DFT results

| formula | symmetry | system | theory | result |
|---|---|---|---|---|
| AsBa4S3 | Pm-3m, cubic | +1.2% biaxial strain parallel to (111) | vdW-DF-cx | density of electronic states g(E) within roughly 0.2 eV on either side of the Fermi level 0.536 states/eV per atom |
| platinum cobalt nickel germanide Pt2CoNiGe2 | P-4m2, tetragonal | fixed Pt2NiPdGe2 cell | v2-sregTM | density of electronic states g(E) within roughly 0.2 eV on either side of the Fermi level 0.474 states/eV per atom |
| manganese tetraboride | Pnnm, orthorhombic | +3% biaxial strain parallel to (100) | AM05 | density of electronic states g(E) within roughly 0.2 eV on either side of the Fermi level 0.184 states/eV per atom; near-EF spin polarization -23.71 %; largest local spin magnetic moment μ_spin 0.597 Bohr magnetons |
| nickel silicide Ni5Si | P-62m, hexagonal | uniaxial strain ε = +2.25% along [11-20] | GGA-PBEsol | density of electronic states g(E) within roughly 0.2 eV on either side of the Fermi level 1.258 states/eV per atom; energy difference ΔE with respect to the unstrained lattice 3.589 meV atom⁻¹; uniaxial stress σ (positive in tension) 4.967 GPa |